First-principles data

Crystal	Symmetry	Functional	Remark	Result
S2Se2TeZn5	I-4m2	r²SCAN	-	a-axis lattice constant 4.006 Å; c 28.02 Å; crystal density 4.995 g/cc; average nearest-neighbor distance 2.425 Å
AuCu2S4Sb	I-42m	PET-MAD-S 1.6 (machine-learned potential)	without LO-TO splitting	highest-frequency Γ mode without LO–TO splitting 321 cm^-1